Calculated properties

Q: What does binary-encounter-Bethe (BEB) theory on G0W0 levels//ωB97X-D3(BJ) give for gaseous Zn(dmae) (name: (2-dimethylaminoethoxo)zinc) (remark: not checked against measurements)?
A: The Maxwellian EII rate coefficient at kT_e = 2 eV is 9.1e-16 m³/s, the Maxwellian EII rate coefficient at kT_e = 3 eV is 5.2e-15 m³/s, the Maxwellian EII rate coefficient at kT_e = 5 eV is 2.7e-14 m³/s and the Maxwellian EII rate coefficient at kT_e = 10 eV is 1.3e-13 m³/s.

Q: What does r²SCAN molecular dynamics give for the recoil ejection of Cl from the surface of reconstructed OH-terminated amorphous Al2O3 after addition of HCl at 3.6 per nm² (kick along the outward normal to the Cl atom, which has no covalent bonds to the surface and is outermost, 1.11 nm² cell at 0 K, one trajectory after a recoil of 6.957 eV) (remark: a learned potential made the glass)?
A: The ΔE_pot at 8.68 fs is 0.34 eV, the ΔE_pot at 17.68 fs is 0.91 eV, the ΔE_pot at 26.68 fs is 1.53 eV, the ΔE_pot at 35.68 fs is 2.09 eV, the ΔE_pot at 46.18 fs is 2.62 eV and the ΔE_pot at 56.68 fs is 3.07 eV.

Task: estimate the optB86b-vdW on r²SCAN geometries result for vacancy-assisted gallium migration in AlTi2C (#194) (on Al's site, paired with a vacancy of Al) (remark: the same calculation in r2SCAN missed its lab check).
Answer: E_a for diffusion at constant c_v 0.75 eV

Q: What does optB88-vdW//rev-vdW-DF2 give for atomic Rh adsorbed on Al/Rh-terminated RhAl(110) precovered with 3.0 I per nm² (1.01 nm² cell) (remark: the same calculation in rev-vdW-DF2 missed its lab check on clean surfaces)?
A: The E_f vs. bulk Rh is 0.58 eV and the ΔΔE_ads vs. clean surface (positive = weaker binding) is -0.35 eV.

Task: estimate the DFT-HSE06 result for Cl on O's site in amorphous In-Zn oxide (In:Zn = 1:5) (at an O site originally bonded to In at 2.04 Å, In at 2.08 Å, In at 2.13 Å) (remark: a learned potential made the glass; not checked against measurements; one site in one model; the ion has left its site, so it's more like an interstitial near a neutral vacancy).
Answer: (+1/−1) charge transition level below the CBM -0.46 eV

Q: What does r²SCAN on r²SCAN+rVV10 geometries give for a Cl atom (bonded to Si; one of 3 alike) of intact adsorbed Si2Cl6 on a-HfO2 functionalized with OH at 6.7 groups/nm² (coverage 0.84 per nm²) (remark: one small patch, and a learned potential made the glass; at best metastable, as a reacted form is lower)?
A: The atoms-in-molecules (AIM) charge on Cl in the ground state is -0.73 e, the q_Bader(Cl) with the core hole (hole charge included) is 0.02 e, the extra electrons in the adsorbate's Bader volumes with the core hole relative to the ground state (overestimate of charge transfer) is 0.12 and the peak-to-peak variation of the initial-state chlorine 2p3/2 shift among like atoms is 0.35 eV.

Q: What does ωB97X-D3(BJ) give for the ligand-exchange reaction SiH2(CH3)(N(CH3)2) + Al(CH3)3 → SiH(CH3)2(N(CH3)2) + AlH(CH3)2 in the gas phase?
A: The entropy change from separated reactants to the transition state on the singlet potential energy surface at 298 K and 1 bar is -193.8 J/(mol K) and the ZPE contribution to ΔH‡ relative to the separated reactants on the singlet surface is 13.0 kJ/mol.

Task: estimate the RPBE//r²SCAN+rVV10 result for the reaction Sn* + 4 F* + 3 HCOOH(g) → Sn vacancy + SnF(HCOO)3(g) + 3 HF(g) at a top Sn atom (originally bonded to 6 F) on (001) SnF4 (1.65 nm² cell) (remark: r2SCAN+rVV10 missed its lab check on which materials etch).
Answer: energy of the overall reaction per atom removed 1.56 eV

Task: estimate the r²SCAN-D4//ωB97X-D3(BJ) result for the vapor-phase conversion of Mo(CO)5 into MoH(SH)(CO)5 via H2S oxidative addition (remark: the same calculation in ωB97M-V missed its lab check on transition metals' reaction enthalpies; the path may end in a higher isomer of the product).
Answer: enthalpy of reaction at 298 K -33.1 kJ/mol

Task: estimate the DD-RSH-CAM result for interstitial Ru in rhombohedral LaAlO3 (R-3c) (remark: a lower state may be missing; a further charge may be stable; a charge may not be stable; the carriers may be the host's own; this method missed its lab check).
Answer: highest stable charge q 6 e

Q: What does ωB97M-V//ωB97X-D3(BJ) give for gaseous MnCp(CO)2(PF3) (name: dicarbonyl(cyclopentadienyl)(trifluorophosphine)manganese) (remark: not checked against measurements; the double hybrid and the other functionals disagree)?
A: The vertical IP is 7.94 eV, the adiabatic IE is 7.42 eV, the adiabatic electron affinity EA_ad is 0.32 eV and the vertical detachment energy (VDE) of the anion is 0.85 eV.

Q: What does HISS give for V_Si near the Si4O5N2/Si(001) interface (3.4 Å into the Si from interface 1) (remark: one site in one model; shallow levels aren't counted; a nearby site is lower; a lower state of another sort isn't counted; a broken-symmetry spin state)?
A: The stable charge state q for E_F = E_V (Si) is 1 e and the stable defect charge at the n-type limit of the Si gap (E_F = E_CBM) is -1 e.

Q: What does rev-vdW-DF2 with HSE06 band edges give for an indium-on-lanthanum substitution in cubic lanthanum oxide (on the 8a site with 6 O neighbours at a mean 2.45 Å, with the pure elements as reservoirs) (remark: not checked against measurements)?
A: The defect formation energy at mid-gap is 5.47 eV and the favored charge state for the Fermi level at the gap center is 0.00 e.

Task: estimate the r²SCAN+rVV10 result for tetragonal (P42/nmc) Hf0.25Zr0.75O2 with Ti on 6.25% of the cation sites (stress-free, one quasi-random Zr23Hf7Ti2O64 cell) (remark: not checked against measurements).
Answer: shortest pseudocubic lattice parameter 5.064 angstrom, b_pc (a_pc ≤ b_pc ≤ c_pc) 5.064 angstrom and longest pseudocubic lattice parameter 5.203 angstrom

Q: What does ωB97X-D3(BJ) give for the reactant complex of the gas-phase protolysis PtF6 + HBr → PtBrF5 + HF (triplet)?
A: The entropy relative to the separated reactants at 298 K and 1 bar is -96.5 J/(mol K), the d(F–Br) of the additional bond between the reactants is 2.25 angstrom, the F-Br Mayer bond order (extra bond between the reactants) is 0.42, the sum of Hirshfeld charges on the atoms of the first reactant is -0.50 e and the spin density summed over the first reactant's atoms is 1.36.

Task: estimate the ωB97M-V//r²SCAN+rVV10 result for the ligand transfer F* + Al(C2H5)3 → C2H5* + AlF(C2H5)2, which hands C2H5 to a top Zr atom (originally bonded to 6 F) on β-ZrF4(100) (1.54 nm² cell) (remark: r2SCAN+rVV10 missed its lab check on barriers; a higher saddle may lie on the way; a lower path may exist; the product has a lower form).
Answer: overall barrier including desorption (largest rise from any state to a later one) 2.50 eV

Task: estimate the r²SCAN+rVV10 result for the band of the Si-O stretch of OH bonded to Si (one mode per cell) at the reacting site after the step Hf-O-H* + Ti(OMe)4 → Hf-O-Ti(OMe)3* + MeOH (earlier: HfCl4 binds at O-H and loses Cl as HCl, then H2O replaces the grafted group's Cl with OH, releasing HCl (three times)) on α-cristobalite SiO2(101) with 4.9 single silanols per nm² (1.6 nm² cell) (remark: such values missed their lab check in r2SCAN+rVV10; the product may have lower forms).
Answer: harmonic normal-mode frequency 951 cm⁻¹ and ω_harm (D in place of H) 955 cm⁻¹

Q: What does TASK give for substitutional C on the Si site with added H near the SiO2/4H-SiC{0001} interface (6.4 Å into the 4H-SiC from interface 2, the C face, (000-1), of 4H-SiC against SiO2) (remark: one site in one model; shallow levels aren't counted; the passivant doesn't stay bonded at the defect)?
A: The lowest-formation-energy charge state with the Fermi level at the valence band edge of 4H-SiC is 1 e and the defect charge state with the Fermi level at the conduction band edge of 4H-SiC is -1 e.

Q: What does DFT-r2SCAN give for a Zn atom (bonded to 5 O; 3.39 Å from the defect) at interstitial H (charge -1; as H on metal; nearest metals Zn at 1.6 Å, Zn at 1.8 Å, Zn at 3.0 Å, Zn at 3.0 Å and Zn at 3.2 Å) in amorphous oxide of Ga and Zn in the atomic ratio 1:5 (remark: not checked against measurements; a learned potential made the glass; usually not the lowest form at this charge; without the cell's charged background, about 0.2 eV higher per unit of positive charge; with the core hole its sign may differ)?
A: The Zn 1s binding energy shift without final-state effects, relative to the Zn average in the defect-free film is -0.44 eV and the initial-state contribution to the Zn 1s binding energy shift, referenced to the same atom with no defect present is -0.25 eV.

Task: estimate the r²SCAN+rVV10 result for the reaction AlMe2* → AlMe* + Me* (further dissociation; following AlMe3 → AlMe2* + Me*; the grafted Al is bonded to two O of the surface) on bare anatase TiO2 (101) slab (1.16 nm² cell).
Answer: TS distance between the C and Ti atoms that become bonded 2.13 angstrom, TS bond length of the Al–C bond that is cleaved 2.82 angstrom and lower bound on the imaginary mode frequency at the first-order saddle point 117 cm⁻¹

Task: estimate the HISS result for interstitial oxygen in amorphous indium zinc oxide (In:Zn = 2:1) (at a site where it rests at charge 0 as a peroxide ion, with O bonded to In at 2.21 Å, In at 2.37 Å, and O bonded to In at 2.18 Å, In at 2.18 Å) (remark: a learned potential made the glass; not checked against measurements, and a related check on crystals missed; a single hole may be bound too weakly; one site in one model; includes a lasting rearrangement of the glass).
Answer: (0/−1) charge transition level below the CBM 0.09 eV, (−1/−2) charge transition level below the CBM 2.05 eV, (0/−1) charge transition level above the VBM 2.74 eV and (−1/−2) charge transition level above the VBM 0.78 eV

Q: What does DFT-PBEsol give for the band of the W-O stretch of O bonded to Mo and W (mixed with the Mo-O stretch of O bonded to Mo and W; one mode per cell) at the reacting site after the step MoOCl4 → MoOCl3* + Cl* on W(110) with no preadsorbed species (1.1 nm² cell) (remark: the product may have lower forms)?
A: The average bond length for the stretching mode is 1.896 angstrom.

Q: What does HSE06-D3(BJ)//r²SCAN+rVV10 give for the ligand transfer F* + SiCl4 → Cl* + SiFCl3, which hands Cl to a top In atom (originally bonded to 6 F; already with 2 Cl in place of as many F) on (01-12) InF3 (1.17 nm² cell) (remark: not checked against measurements; a state may be metastable)?
A: The ΔE (separated reactants → separated products, most stable surface structure found) is -0.47 eV.

Task: estimate the RPBE//rev-vdW-DF2 result for the reaction RhH(PF3)4* → RhH(PF3)3* + PF3* on Rh(111) precovered with 5.7 CO per nm² (1.57 nm² cell) (remark: any barrier to entering the layer is left out).
Answer: apparent activation energy relative to the gas-phase reactant 2.28 eV